Relaxed structures from a DFT study of Zn on Al's site next to Zn on Al's site in AlN (P63mc)

They can include metastable forms and reference structures, such as a clean host or a free molecule. Learned potentials proposed many of the starting structures, and made any amorphous part.

A periodic cell (Al148N150Zn2, charge +1, net moment 3 μB), relaxed in r2SCAN:
300
Lattice="15.5355 0 0 -7.7677 13.4541 0 0 0 14.9367" pbc="T T T"
Al 0.002 1.798 0
Al 3.104 1.798 0
Al 6.201 1.826 0.002
Al 12.441 1.826 0.002
Al 9.321 1.855 0.004
Al -1.548 4.491 0.001
Al 1.553 4.479 0
Al 4.653 4.491 0.001
Al 7.762 4.503 -0.001
Al 10.88 4.503 -0.001
Al -3.108 7.171 0
Al -0.002 7.155 0.001
Al 3.108 7.155 0.001
Al 6.214 7.171 0
Al 9.321 7.181 -0.001
Al -1.557 9.835 0.005
Al 1.553 9.794 0.017
Al 4.662 9.835 0.005
Al -4.661 9.865 0
Al 7.767 9.865 0
Al -6.215 12.564 0.003
Al -3.121 12.57 0.007
Al 6.227 12.57 0.007
N 0 1.794 1.901
N 3.106 1.794 1.901
N 6.208 1.805 1.904
N 9.321 1.816 1.906
N 12.433 1.805 1.904
N -1.55 4.487 1.902
N 1.553 4.482 1.901
N 4.656 4.487 1.902
N 7.764 4.492 1.902
N 10.878 4.492 1.902
N -3.106 7.174 1.901
N 0 7.169 1.902
N 3.106 7.169 1.902
N 6.212 7.174 1.901
N 9.321 7.179 1.9
N 1.553 9.846 1.909
N -4.66 9.868 1.901
N -1.554 9.857 1.904
N 4.66 9.857 1.904
N 7.766 9.868 1.901
N -6.215 12.56 1.901
N -3.114 12.56 1.904
N 6.219 12.56 1.904
N -0.005 12.562 2.028
N 3.111 12.562 2.028
Al 1.553 0.9 2.492
Al 4.657 0.903 2.493
Al 7.766 0.946 2.492
Al 10.875 0.946 2.492
Al 13.985 0.903 2.493
Al 0.001 3.588 2.492
Al 3.105 3.588 2.492
Al 6.209 3.601 2.492
Al 9.321 3.612 2.493
Al 12.432 3.601 2.492
Al -1.555 6.277 2.493
Al 1.553 6.272 2.493
Al 4.661 6.277 2.493
Al 7.767 6.285 2.491
Al 10.874 6.285 2.491
Al -3.114 8.962 2.492
Al -0.007 8.953 2.499
Al 3.112 8.953 2.499
Al 6.22 8.962 2.492
Al 9.321 8.971 2.49
Al -1.593 11.638 2.492
Al 1.553 11.616 2.504
Al 4.699 11.638 2.492
Al -4.669 11.659 2.492
Al 7.774 11.659 2.492
N 1.553 0.897 4.391
N 4.659 0.898 4.392
N 7.767 0.9 4.394
N 10.874 0.9 4.394
N 13.982 0.898 4.392
N -0.001 3.587 4.391
N 3.107 3.587 4.391
N 6.214 3.59 4.391
N 9.321 3.593 4.392
N 12.427 3.59 4.391
N -1.555 6.279 4.392
N 1.553 6.277 4.392
N 4.661 6.279 4.392
N 7.768 6.282 4.391
N 10.874 6.282 4.391
N -3.109 8.97 4.391
N -0.001 8.966 4.395
N 3.107 8.966 4.395
N 6.214 8.97 4.391
N 9.321 8.972 4.39
N -4.662 11.661 4.391
N -1.555 11.659 4.394
N 1.553 11.654 4.401
N 4.661 11.659 4.394
N 7.767 11.661 4.391
Al 0.002 1.796 4.981
Al 3.104 1.796 4.981
Al 6.205 1.801 4.982
Al 9.321 1.805 4.983
Al 12.436 1.801 4.982
Al -1.553 4.486 4.982
Al 1.553 4.483 4.981
Al 4.658 4.486 4.982
Al 7.766 4.491 4.982
Al 10.875 4.491 4.982
Al -3.109 7.175 4.982
Al -0.001 7.168 4.983
Al 3.107 7.168 4.983
Al 6.214 7.175 4.982
Al 9.321 7.178 4.981
Al -4.663 9.866 4.981
Al -1.556 9.857 4.983
Al 1.553 9.851 4.988
Al 4.662 9.857 4.983
Al 7.769 9.866 4.981
Al -6.215 12.559 4.982
Al -3.116 12.562 4.982
Al -0.005 12.56 4.982
Al 3.11 12.56 4.982
Al 6.221 12.562 4.982
N -0.001 1.793 6.88
N 3.107 1.793 6.88
N 6.215 1.794 6.88
N 9.321 1.795 6.879
N 12.427 1.794 6.88
N -1.554 4.484 6.88
N 1.553 4.483 6.88
N 4.66 4.484 6.88
N 7.767 4.487 6.88
N 10.874 4.487 6.88
N -3.107 7.177 6.88
N 0 7.174 6.88
N 3.106 7.174 6.88
N 6.213 7.177 6.88
N 9.321 7.178 6.88
N -4.661 9.868 6.88
N -1.554 9.868 6.881
N 1.553 9.867 6.884
N 4.66 9.868 6.881
N 7.767 9.868 6.88
N -6.215 12.557 6.881
N -3.106 12.557 6.881
N 0 12.558 6.879
N 3.106 12.558 6.879
N 6.212 12.557 6.881
Al 1.553 0.897 7.471
Al 4.659 0.899 7.469
Al 7.766 0.899 7.469
Al 10.875 0.899 7.469
Al 13.982 0.899 7.469
Al -0.001 3.588 7.47
Al 3.106 3.588 7.47
Al 6.214 3.591 7.469
Al 9.321 3.594 7.468
Al 12.428 3.591 7.469
Al -1.555 6.278 7.469
Al 1.553 6.275 7.47
Al 4.661 6.278 7.469
Al 7.768 6.281 7.47
Al 10.874 6.281 7.47
Al -3.11 8.969 7.469
Al -0.003 8.965 7.468
Al 3.109 8.965 7.468
Al 6.216 8.969 7.469
Al 9.321 8.97 7.47
Al -4.663 11.659 7.47
Al -1.555 11.66 7.472
Al 1.553 11.66 7.472
Al 4.66 11.66 7.472
Al 7.769 11.659 7.47
N 1.553 0.897 9.37
N 4.662 0.897 9.37
N 7.768 0.898 9.37
N 10.873 0.898 9.37
N 13.979 0.897 9.37
N -0.001 3.586 9.368
N 3.107 3.586 9.368
N 6.214 3.588 9.368
N 9.321 3.591 9.367
N 12.427 3.588 9.368
N -1.555 6.278 9.368
N 1.553 6.276 9.368
N 4.661 6.278 9.368
N 7.767 6.281 9.368
N 10.874 6.281 9.368
N -3.108 8.97 9.369
N -0.002 8.967 9.366
N 3.108 8.967 9.366
N 6.213 8.97 9.369
N 9.321 8.972 9.369
N -4.66 11.661 9.37
N -1.552 11.661 9.372
N 1.553 11.66 9.374
N 4.658 11.661 9.372
N 7.766 11.661 9.37
Al 1.553 9.858 9.946
Al 0 1.795 9.959
Al 3.105 1.795 9.959
Al 6.213 1.798 9.956
Al 9.321 1.801 9.953
Al 12.428 1.798 9.956
Al -1.553 4.485 9.957
Al 1.553 4.482 9.957
Al 4.659 4.485 9.957
Al 7.766 4.488 9.957
Al 10.875 4.488 9.957
Al -3.108 7.175 9.957
Al -0.001 7.17 9.956
Al 3.107 7.17 9.956
Al 6.213 7.175 9.957
Al 9.321 7.177 9.958
Al -4.662 9.866 9.959
Al -1.554 9.863 9.954
Al 4.66 9.863 9.954
Al 7.767 9.866 9.959
Al -6.215 12.558 9.958
Al -3.108 12.558 9.956
Al -0.001 12.561 9.956
Al 3.107 12.561 9.956
Al 6.214 12.558 9.956
N 1.553 9.852 11.846
N -0.001 1.793 11.859
N 3.107 1.793 11.859
N 6.211 1.798 11.857
N 9.321 1.805 11.852
N 12.431 1.798 11.857
N -1.552 4.485 11.856
N 1.553 4.481 11.857
N 4.658 4.485 11.856
N 7.765 4.489 11.856
N 10.876 4.489 11.856
N -3.106 7.176 11.856
N 0 7.169 11.855
N 3.106 7.169 11.855
N 6.212 7.176 11.856
N 9.321 7.179 11.857
N -4.66 9.868 11.859
N -1.55 9.861 11.855
N 4.656 9.861 11.855
N 7.765 9.868 11.859
N -6.215 12.557 11.859
N -3.106 12.559 11.86
N 0.001 12.563 11.866
N 3.105 12.563 11.866
N 6.212 12.559 11.86
Al 1.553 0.897 12.447
Al 4.66 0.9 12.448
Al 7.769 0.914 12.444
Al 10.872 0.914 12.444
Al 13.982 0.9 12.448
Al -0.001 3.588 12.446
Al 3.106 3.588 12.446
Al 6.212 3.596 12.448
Al 9.321 3.602 12.449
Al 12.429 3.596 12.448
Al -1.555 6.277 12.445
Al 1.553 6.272 12.445
Al 4.661 6.277 12.445
Al 7.767 6.283 12.446
Al 10.874 6.283 12.446
Al -3.109 8.966 12.447
Al -0.001 8.958 12.443
Al 3.107 8.958 12.443
Al 6.215 8.966 12.447
Al 9.321 8.971 12.447
Al 1.553 11.644 12.409
Al -4.662 11.66 12.446
Al -1.554 11.653 12.433
Al 4.659 11.653 12.433
Al 7.768 11.66 12.446
N 1.553 0.898 14.348
N 7.77 1.015 14.337
N 10.871 1.015 14.337
N 0 3.587 14.347
N 3.106 3.587 14.347
N 6.204 3.611 14.347
N 9.321 3.634 14.347
N 12.437 3.611 14.347
N -1.555 6.278 14.346
N 1.553 6.27 14.347
N 4.661 6.278 14.346
N 7.767 6.29 14.346
N 10.875 6.29 14.346
N -0.007 8.945 14.347
N 3.112 8.945 14.347
N -3.113 8.96 14.347
N 6.219 8.96 14.347
N 9.321 8.975 14.348
N 1.553 11.541 14.317
N -1.623 11.603 14.334
N 4.729 11.603 14.334
N -4.665 11.662 14.347
N 7.771 11.662 14.347
N 4.662 0.902 14.351
N 13.979 0.902 14.351
Zn -0.009 12.611 14.89
Zn 3.115 12.611 14.89

A periodic cell (Al148N150Zn2, net moment 2 μB), relaxed in r2SCAN:
300
Lattice="15.5355 0 0 -7.7677 13.4541 0 0 0 14.9367" pbc="T T T"
Al -0.001 1.795 0.002
Al 3.106 1.794 0.002
Al 6.212 1.791 0.003
Al 9.32 1.79 0.002
Al 12.428 1.792 0.001
Al -1.553 4.484 0.001
Al 1.552 4.485 0.002
Al 4.657 4.484 0.003
Al 7.765 4.48 0.003
Al 10.876 4.479 0.001
Al -3.105 7.176 0
Al -0.001 7.176 0.002
Al 3.103 7.177 0.003
Al 6.207 7.177 0.003
Al -4.66 9.87 0
Al -1.555 9.866 0.001
Al 1.55 9.866 0.003
Al 4.655 9.868 0.002
Al 7.762 9.872 0
Al -6.216 12.559 0.001
Al -3.108 12.557 0.002
Al -0.002 12.556 0.003
Al 3.104 12.557 0.002
Al 6.211 12.559 0.001
N -0.001 1.795 1.901
N 3.106 1.795 1.902
N 6.213 1.793 1.902
N 9.319 1.791 1.899
N 12.427 1.793 1.9
N -1.554 4.484 1.9
N 1.553 4.485 1.902
N 4.659 4.485 1.901
N 7.766 4.483 1.901
N 10.875 4.481 1.898
N -3.106 7.176 1.899
N -0.001 7.176 1.901
N 3.105 7.177 1.902
N 6.211 7.176 1.901
N 9.319 7.175 1.894
N -4.661 9.868 1.899
N -1.555 9.867 1.901
N 1.551 9.866 1.902
N 4.656 9.868 1.899
N 7.764 9.87 1.898
N -6.215 12.559 1.9
N -3.108 12.558 1.901
N -0.002 12.556 1.902
N 3.104 12.557 1.901
N 6.212 12.558 1.9
Al 1.553 0.898 2.491
Al 4.659 0.897 2.491
Al 7.766 0.896 2.492
Al 10.874 0.896 2.49
Al 13.981 0.898 2.49
Al 0 3.588 2.491
Al 3.106 3.588 2.493
Al 6.212 3.587 2.49
Al 9.321 3.585 2.486
Al 12.429 3.586 2.489
Al -1.554 6.278 2.489
Al 1.552 6.279 2.491
Al 4.658 6.279 2.49
Al 7.765 6.278 2.489
Al 10.874 6.277 2.479
Al -3.108 8.97 2.488
Al -0.002 8.969 2.491
Al 3.105 8.97 2.492
Al 6.21 8.972 2.486
Al 9.319 8.971 2.479
Al -4.663 11.662 2.489
Al -1.555 11.66 2.491
Al 1.552 11.66 2.491
Al 4.659 11.661 2.49
Al 7.766 11.664 2.489
N 1.553 0.899 4.391
N 4.659 0.897 4.39
N 7.767 0.896 4.391
N 10.875 0.896 4.388
N 13.982 0.898 4.389
N 0.001 3.588 4.391
N 3.107 3.589 4.392
N 6.211 3.587 4.387
N 9.325 3.583 4.381
N 12.431 3.585 4.387
N -1.553 6.277 4.388
N 1.552 6.279 4.39
N 4.658 6.278 4.387
N 7.766 6.279 4.392
N 10.879 6.273 4.375
N -3.11 8.969 4.387
N -0.003 8.969 4.391
N 3.105 8.97 4.391
N 6.211 8.976 4.381
N 9.318 8.977 4.375
N -4.662 11.663 4.388
N -1.556 11.659 4.391
N 1.551 11.66 4.391
N 4.659 11.663 4.388
N 7.766 11.666 4.387
Al -0.001 1.795 4.979
Al 3.107 1.795 4.981
Al 6.214 1.794 4.981
Al 9.322 1.791 4.981
Al 12.428 1.792 4.978
Al -1.554 4.484 4.979
Al 1.553 4.485 4.981
Al 4.662 4.487 4.982
Al 7.772 4.479 4.979
Al 10.875 4.48 4.971
Al -3.109 7.174 4.972
Al -0.002 7.176 4.979
Al 3.106 7.177 4.981
Al 6.211 7.183 4.979
Al 9.328 7.18 4.959
Al -4.664 9.867 4.972
Al -1.557 9.866 4.98
Al 1.551 9.866 4.981
Al 4.658 9.87 4.981
Al 7.763 9.871 4.971
Al -6.216 12.559 4.979
Al -3.109 12.557 4.979
Al -0.002 12.556 4.981
Al 3.105 12.557 4.979
Al 6.212 12.559 4.978
N 9.416 7.232 6.839
N 0 1.795 6.879
N 3.106 1.795 6.881
N 6.208 1.782 6.881
N 9.33 1.774 6.88
N 12.43 1.79 6.877
N 7.781 4.384 6.86
N -1.552 4.482 6.88
N 1.553 4.484 6.881
N 4.662 4.486 6.883
N 10.879 4.47 6.868
N -3.094 7.176 6.872
N -0.002 7.176 6.879
N 3.093 7.177 6.881
N 6.133 7.239 6.859
N -4.654 9.879 6.872
N -1.557 9.865 6.88
N 1.548 9.867 6.88
N 4.647 9.885 6.88
N 7.757 9.879 6.868
N -6.216 12.561 6.88
N -3.109 12.557 6.879
N -0.003 12.554 6.88
N 3.104 12.556 6.878
N 6.21 12.562 6.877
Al 1.552 0.9 7.47
Al 4.656 0.895 7.47
Al 7.769 0.894 7.468
Al 10.879 0.89 7.469
Al 13.983 0.898 7.469
Al 0.001 3.587 7.47
Al 3.108 3.589 7.47
Al 6.212 3.58 7.471
Al 9.333 3.567 7.469
Al 12.432 3.581 7.469
Al -1.55 6.274 7.473
Al 1.548 6.277 7.47
Al 4.652 6.282 7.471
Zn 7.765 6.278 7.451
Al 10.888 6.258 7.47
Al -3.112 8.968 7.469
Al -0.003 8.969 7.469
Al 3.104 8.973 7.468
Al 6.202 8.991 7.469
Al 9.309 8.993 7.47
Al -4.664 11.667 7.472
Al -1.556 11.659 7.469
Al 1.551 11.66 7.468
Al 4.656 11.669 7.469
Al 7.763 11.668 7.469
N 10.964 6.214 9.343
N 9.309 9.08 9.343
N 1.554 0.902 9.37
N 4.659 0.897 9.37
N 7.768 0.893 9.37
N 10.878 0.891 9.371
N 13.983 0.899 9.369
N 0.003 3.587 9.37
N 3.109 3.59 9.371
N 6.209 3.576 9.373
N 9.332 3.572 9.373
N 12.44 3.568 9.369
N -1.539 6.276 9.371
N 1.552 6.278 9.37
N 4.647 6.282 9.373
N -3.11 8.969 9.37
N -0.002 8.97 9.37
N 3.103 8.973 9.37
N 6.205 8.988 9.373
N -4.656 11.676 9.371
N -1.555 11.66 9.37
N 1.551 11.66 9.369
N 4.656 11.667 9.371
N 7.756 11.682 9.369
N 7.686 6.231 9.453
Al 0 1.795 9.959
Al 3.106 1.796 9.96
Al 6.213 1.783 9.961
Al 9.326 1.781 9.96
Al 12.432 1.786 9.96
Al 7.777 4.434 9.973
Al -1.552 4.481 9.957
Al 1.554 4.485 9.96
Al 4.662 4.486 9.961
Al 10.889 4.466 9.96
Al -3.098 7.172 9.96
Al 0.003 7.178 9.961
Al 3.097 7.181 9.961
Al 6.174 7.21 9.972
Zn 9.36 7.199 9.951
Al -4.66 9.878 9.959
Al -1.557 9.865 9.958
Al 1.549 9.868 9.959
Al 4.651 9.878 9.96
Al 7.759 9.89 9.96
Al -6.217 12.562 9.957
Al -3.105 12.56 9.961
Al -0.002 12.554 9.959
Al 3.103 12.556 9.961
Al 6.208 12.565 9.96
N -0.001 1.794 11.859
N 3.107 1.795 11.86
N 6.212 1.789 11.861
N 9.32 1.788 11.861
N 12.428 1.79 11.861
N -1.553 4.483 11.859
N 1.553 4.485 11.86
N 4.66 4.485 11.862
N 7.765 4.471 11.871
N 10.877 4.476 11.863
N -3.106 7.174 11.861
N 0 7.176 11.861
N 3.101 7.177 11.861
N 6.2 7.182 11.871
N -4.662 9.87 11.861
N -1.557 9.866 11.859
N 1.55 9.867 11.859
N 4.655 9.87 11.861
N 7.76 9.874 11.863
N -6.216 12.559 11.859
N -3.107 12.558 11.861
N -0.002 12.555 11.859
N 3.103 12.556 11.861
N 6.209 12.56 11.861
N 9.315 7.173 11.976
Al 1.552 0.898 12.448
Al 7.766 0.893 12.45
Al 0 3.587 12.448
Al 3.105 3.587 12.449
Al 12.432 3.582 12.449
Al -1.552 6.277 12.448
Al 7.746 6.267 12.449
Al -3.11 8.969 12.448
Al -0.003 8.97 12.449
Al 3.102 8.971 12.45
Al -4.662 11.664 12.448
Al -1.555 11.659 12.449
Al 1.55 11.659 12.45
Al 7.764 11.668 12.449
Al 4.658 0.896 12.451
Al 10.875 0.894 12.45
Al 13.982 0.898 12.45
Al 6.207 3.58 12.453
Al 9.325 3.581 12.453
Al 1.55 6.278 12.451
Al 4.649 6.277 12.453
Al 10.888 6.265 12.452
Al 6.209 8.978 12.453
Al 9.315 8.989 12.452
Al 4.657 11.663 12.45
N 1.553 0.898 14.348
N 4.658 0.897 14.35
N 7.765 0.895 14.349
N 10.874 0.896 14.349
N 13.982 0.898 14.349
N 0 3.588 14.348
N 3.105 3.588 14.349
N 12.43 3.585 14.348
N -1.553 6.278 14.348
N 1.551 6.278 14.35
N -3.109 8.969 14.348
N -0.002 8.969 14.349
N 3.104 8.97 14.349
N -4.662 11.662 14.348
N -1.556 11.66 14.349
N 1.551 11.66 14.349
N 4.658 11.661 14.349
N 7.765 11.664 14.348
N 6.21 3.585 14.351
N 9.32 3.585 14.352
N 4.655 6.278 14.351
N 7.757 6.273 14.354
N 10.879 6.274 14.356
N 6.21 8.971 14.351
N 9.318 8.976 14.356
Al 9.317 7.174 14.925

A periodic cell (Al148N150Zn2, charge -1, net moment 1 μB), relaxed in r2SCAN:
300
Lattice="15.5355 0 0 -7.7677 13.4541 0 0 0 14.9367" pbc="T T T"
Al -0.001 1.794 0.001
Al 3.105 1.794 0.002
Al 6.211 1.791 0.004
Al 9.319 1.792 0.002
Al 12.427 1.794 0
Al 1.551 4.484 0.002
Al 4.657 4.483 0.004
Al 7.763 4.482 0.003
Al -0.003 7.176 -0.001
Al 3.102 7.176 0.004
Al 6.208 7.174 0.003
Al 1.551 9.866 0.002
Al 4.658 9.867 0.002
Al -3.109 12.556 -0.001
Al -0.002 12.557 0.002
Al 3.105 12.557 0.002
Al 6.213 12.558 0
N 0 1.795 1.9
N 3.106 1.795 1.901
N 6.214 1.793 1.902
N 9.32 1.792 1.9
N 12.428 1.793 1.899
N -1.553 4.484 1.897
N 1.553 4.485 1.901
N 4.659 4.485 1.902
N 7.766 4.483 1.9
N 10.876 4.481 1.894
N -3.104 7.177 1.892
N 0.001 7.177 1.898
N 3.105 7.177 1.902
N 6.211 7.177 1.9
N 9.32 7.176 1.885
N -4.658 9.87 1.892
N -1.553 9.868 1.897
N 1.553 9.867 1.902
N 4.657 9.868 1.9
N 7.764 9.87 1.894
N -6.215 12.559 1.897
N -3.107 12.559 1.898
N -0.001 12.558 1.902
N 3.106 12.557 1.901
N 6.213 12.559 1.899
Al 1.553 0.897 2.491
Al 4.66 0.898 2.492
Al 7.767 0.898 2.494
Al 10.874 0.898 2.491
Al 13.981 0.897 2.49
Al -0.001 3.589 2.491
Al 3.107 3.589 2.494
Al 6.215 3.589 2.494
Al 9.321 3.588 2.488
Al 12.428 3.589 2.489
Al -1.554 6.279 2.487
Al 1.553 6.279 2.492
Al 4.661 6.28 2.494
Al 7.769 6.281 2.493
Al 10.874 6.279 2.478
Al -3.108 8.97 2.485
Al -0.001 8.97 2.49
Al 3.107 8.97 2.494
Al 6.214 8.97 2.488
Al 9.321 8.97 2.478
Al -4.661 11.661 2.487
Al -1.555 11.66 2.49
Al 1.553 11.661 2.492
Al 4.66 11.661 2.491
Al 7.767 11.661 2.489
N 1.554 0.899 4.39
N 4.661 0.899 4.39
N 7.768 0.899 4.392
N 10.876 0.897 4.389
N 13.983 0.898 4.389
N 0.001 3.588 4.39
N 3.108 3.589 4.393
N 6.213 3.589 4.388
N 9.326 3.586 4.381
N 12.433 3.587 4.385
N -1.548 6.278 4.382
N 1.555 6.279 4.39
N 4.66 6.278 4.388
N 7.773 6.283 4.39
N 10.885 6.276 4.367
N -3.104 8.972 4.38
N 0.001 8.971 4.389
N 3.108 8.971 4.392
N 6.214 8.975 4.381
N 9.323 8.981 4.367
N -4.659 11.667 4.382
N -1.553 11.662 4.389
N 1.554 11.661 4.391
N 4.661 11.663 4.389
N 7.768 11.666 4.385
Al 0 1.795 4.98
Al 3.108 1.795 4.982
Al 6.215 1.798 4.986
Al 9.323 1.798 4.985
Al 12.429 1.796 4.98
Al -1.554 4.487 4.98
Al 1.555 4.486 4.982
Al 4.665 4.488 4.986
Al 7.773 4.487 4.993
Al 10.875 4.488 4.975
Al -3.105 7.176 4.974
Al 0.001 7.176 4.98
Al 3.11 7.175 4.986
Al 6.218 7.18 4.993
Al 9.337 7.186 4.981
Al -4.66 9.869 4.974
Al -1.555 9.867 4.98
Al 1.554 9.867 4.982
Al 4.665 9.867 4.985
Al 7.77 9.866 4.975
Al -6.213 12.557 4.98
Al -3.107 12.559 4.98
Al 0 12.559 4.982
Al 3.108 12.559 4.981
Al 6.215 12.558 4.98
N 9.434 7.242 6.835
N 0 1.795 6.88
N 3.106 1.795 6.882
N 6.207 1.782 6.882
N 9.332 1.779 6.882
N 12.432 1.792 6.878
N 7.773 4.383 6.866
N -1.55 4.484 6.879
N 1.553 4.484 6.882
N 4.659 4.485 6.886
N 10.88 4.477 6.867
N -3.076 7.181 6.863
N 0.005 7.177 6.877
N 3.092 7.176 6.882
N 6.128 7.233 6.866
N -4.641 9.892 6.863
N -1.548 9.87 6.878
N 1.553 9.868 6.881
N 4.652 9.884 6.882
N 7.763 9.877 6.867
N -6.214 12.562 6.879
N -3.104 12.562 6.877
N 0.001 12.557 6.881
N 3.107 12.558 6.88
N 6.214 12.562 6.878
Al 1.553 0.898 7.471
Al 4.659 0.896 7.471
Al 7.769 0.9 7.469
Al 10.879 0.895 7.47
Al 13.983 0.898 7.47
Al 0 3.588 7.471
Al 3.109 3.59 7.472
Al 6.218 3.584 7.475
Al 9.328 3.583 7.471
Al 12.427 3.59 7.47
Al -1.548 6.281 7.47
Al 1.551 6.279 7.471
Al 4.658 6.285 7.475
Zn 7.808 6.303 7.459
Al 10.894 6.284 7.465
Al -3.109 8.969 7.461
Al 0 8.97 7.468
Al 3.11 8.97 7.469
Al 6.212 8.979 7.471
Al 9.335 8.985 7.465
Al -4.657 11.665 7.47
Al -1.554 11.662 7.468
Al 1.554 11.662 7.469
Al 4.66 11.666 7.47
Al 7.768 11.659 7.47
N 10.974 6.22 9.33
N 9.319 9.086 9.33
N 1.552 0.9 9.371
N 4.657 0.895 9.372
N 7.767 0.893 9.372
N 10.877 0.892 9.372
N 13.982 0.898 9.37
N 0.001 3.586 9.371
N 3.104 3.587 9.373
N 6.2 3.566 9.377
N 9.325 3.575 9.377
N 12.438 3.569 9.37
N -1.533 6.278 9.37
N 1.549 6.278 9.372
N 4.634 6.278 9.377
N -3.105 8.972 9.364
N 0.001 8.971 9.37
N 3.103 8.972 9.372
N 6.204 8.981 9.377
N -4.651 11.679 9.37
N -1.553 11.661 9.37
N 1.553 11.661 9.37
N 4.656 11.666 9.372
N 7.756 11.679 9.37
N 7.66 6.217 9.484
Al -3.105 7.169 9.947
Zn 9.344 7.19 9.935
Al -4.666 9.873 9.947
Al -0.002 1.794 9.958
Al 3.105 1.794 9.959
Al 6.209 1.783 9.961
Al 9.324 1.789 9.959
Al 12.43 1.79 9.959
Al 7.76 4.438 9.977
Al -1.556 4.485 9.954
Al 1.552 4.485 9.959
Al 4.66 4.485 9.961
Al 10.882 4.485 9.951
Al 0.001 7.177 9.96
Al 3.094 7.178 9.961
Al 6.169 7.194 9.977
Al -1.558 9.865 9.954
Al 1.551 9.868 9.958
Al 4.657 9.873 9.959
Al 7.771 9.874 9.951
Al -6.216 12.556 9.954
Al -3.106 12.559 9.96
Al -0.001 12.556 9.958
Al 3.105 12.557 9.96
Al 6.211 12.562 9.959
N -0.002 1.794 11.86
N 3.105 1.793 11.861
N 6.21 1.786 11.863
N 9.32 1.787 11.862
N 12.427 1.79 11.861
N -1.555 4.484 11.858
N 1.551 4.485 11.861
N 4.656 4.483 11.865
N 7.76 4.463 11.879
N 10.874 4.476 11.86
N -3.108 7.174 11.856
N -0.002 7.177 11.861
N 3.097 7.177 11.863
N 6.191 7.181 11.879
N -4.663 9.868 11.856
N -1.556 9.866 11.857
N 1.55 9.867 11.86
N 4.653 9.87 11.862
N 7.759 9.872 11.86
N -6.217 12.558 11.858
N -3.108 12.556 11.861
N -0.002 12.555 11.86
N 3.103 12.556 11.861
N 6.209 12.56 11.861
N 9.3 7.164 11.971
Al 1.551 0.896 12.446
Al 7.766 0.894 12.449
Al 10.873 0.895 12.449
Al 13.98 0.897 12.449
Al -0.003 3.588 12.446
Al 3.103 3.587 12.449
Al 12.427 3.586 12.444
Al -1.558 6.279 12.442
Al 1.548 6.279 12.45
Al 7.747 6.267 12.448
Al 10.873 6.271 12.44
Al -3.114 8.966 12.439
Al -0.004 8.97 12.447
Al 3.103 8.971 12.449
Al 9.313 8.973 12.44
Al -4.664 11.657 12.443
Al -1.556 11.658 12.447
Al 1.551 11.66 12.449
Al 4.658 11.661 12.449
Al 7.764 11.661 12.444
Al 4.657 0.893 12.45
Al 6.205 3.579 12.455
Al 9.323 3.583 12.451
Al 4.647 6.277 12.455
Al 6.21 8.974 12.451
N 1.552 0.898 14.347
N 4.657 0.896 14.35
N 7.765 0.895 14.35
N 10.874 0.896 14.349
N 13.981 0.897 14.349
N -0.001 3.587 14.347
N 3.103 3.586 14.349
N 12.429 3.585 14.345
N -1.553 6.278 14.344
N 1.55 6.278 14.35
N 10.879 6.273 14.349
N -3.108 8.97 14.342
N -0.002 8.97 14.347
N 3.103 8.97 14.35
N 9.318 8.977 14.349
N -4.662 11.662 14.344
N -1.555 11.66 14.347
N 1.552 11.66 14.35
N 4.658 11.661 14.349
N 7.765 11.664 14.345
N 6.207 3.582 14.354
N 9.32 3.584 14.351
N 4.651 6.276 14.354
N 7.75 6.269 14.356
N 6.209 8.971 14.351
Al -1.555 4.485 14.934
Al 10.874 4.482 14.934
Al -3.108 7.175 14.931
Al 9.314 7.172 14.915
Al -4.662 9.867 14.931
Al -1.557 9.866 14.934
Al 7.764 9.869 14.934
Al -6.216 12.557 14.934
